Computed values

SrSn₂O₅ (Cmcm, no. 63)
functional: r²SCAN
net spin moment: 0.0 μ_B/atom

Mn₂InWO₆ (P1, no. 1)
functional: r2SCAN+U
net spin moment: 0.0 μ_B/atom

CrMnAlSi3 (Amm2)
functional: r²SCAN
net spin moment: 0.0 μ_B/atom

Hf₂Mo₂N (Fd3̄m, no. 227)
functional: r²SCAN
net spin moment: 0.0 μ_B/atom

Ga₃ZrO₆ (R3̄, no. 148)
functional: r²SCAN
net spin moment: 0.0 μ_B/atom

CuZnO2 (Pnnm)
functional: r2SCAN+U
net spin moment: 0.0 μ_B/atom

ZrRuF₈ (C2/c, no. 15)
functional: r2SCAN+rVV10
net spin moment: 0.0 μ_B/atom

RhZn₃Sb₃ (Cmcm, no. 63)
functional: r2SCAN+rVV10
net spin moment: 0.0 μ_B/atom